Simulation summary

compound	case	method	remark	energy of the heaped or upright form less the flat-lying form [eV]
a 2-atom Sb cluster on Si(111), with one H on each top Si atom	unreacted with the surface	GGA-PBEsol	the same calculation in r2SCAN+rVV10 missed its lab check; rests on an intact structure that is metastable against reacting with the surface	0.02
Co_2 on single-layer MoSe2	unreacted with the surface	r2SCAN+rVV10	this method missed its lab check; an atom lies within the surface; rests on an intact structure that is metastable against reacting with the surface; the flat form isn't level	0.50
2-atom Mo cluster on TiN(111), with a full layer of O in the places of the next N, and H on one O in three	unreacted with the surface	RPBE	the same calculation in r2SCAN+rVV10 missed its lab check; an idealized termination	0.22
a 4-atom Ti cluster on monolayer MoS2	unreacted with the surface	GGA-PBEsol	the same calculation in r2SCAN+rVV10 missed its lab check; rests on an intact structure that is metastable against reacting with the surface	0.45
4-atom Ir cluster on the bare m-HfO2(-111) surface	unreacted with the surface	GGA-PBEsol	the same calculation in r2SCAN+rVV10 missed its lab check	-0.50
Co_2 on θ-TaN(0001) terminated by 1 ML NH at the next N sites	unreacted with the surface	GGA-PBEsol	the same calculation in r2SCAN+rVV10 missed its lab check; rests on an intact structure that is metastable against reacting with the surface; an idealized termination	-0.57
Ir_6 on single-layer WSe2	unreacted with the surface	rev-vdW-DF2	the same calculation in r2SCAN+rVV10 missed its lab check; the program warned about an electronic state	-1.34
a 3-atom Al cluster on monolayer WS2	unreacted with the surface	GGA-PBEsol	the same calculation in r2SCAN+rVV10 missed its lab check	0.20